Calculated properties

Calculations on Ca₂Au₃Zn₅ [P-4m2] with DFT-r2SCAN yield a mean atomic volume of 19.4 Å3/atom.
Calculations on CaInSe2 [P4/mmm] with r2SCAN+rVV10 yield a mean atomic volume of 25.4 Å3/atom.